| crystal | functional | remark | effective work function [eV] |
|---|---|---|---|
| crystalline Ru3Ti on amorphous HfO2 with 7 O/nm² between them | DFT-r2SCAN | a learned potential made the glass; this method failed its lab check | 4.790 |
| largely disordered Pb3Al in contact with amorphous ZrO2 | DFT-r2SCAN | a learned potential made the glass; this method failed its lab check | 3.873 |
| crystalline RuV in contact with amorphous Al2O3, with 2 interfacial O atoms per nm² | DFT-r2SCAN | a learned potential made the glass; this method failed its lab check | 4.414 |
| largely disordered Tl3Cr on amorphous Al2O3 with 4.5 O/nm² between them | DFT-r2SCAN | a learned potential made the glass; this method failed its lab check | 4.910 |
| crystalline Mo3Zn on amorphous Al2O3 | DFT-r2SCAN | a learned potential made the glass; this method failed its lab check | 4.315 |
| crystalline VC in contact with amorphous ZrO2 | DFT-r2SCAN | a learned potential made the glass; this method failed its lab check | 4.225 |
| largely disordered Ca3Ni in contact with amorphous HfO2, with 4.5 interfacial O atoms per nm² | DFT-r2SCAN | a learned potential made the glass; this method failed its lab check | 3.284 |
| largely disordered CdNi in contact with amorphous ZrO2, with 4.5 interfacial O atoms per nm² | DFT-r2SCAN | a learned potential made the glass; this method failed its lab check | 4.774 |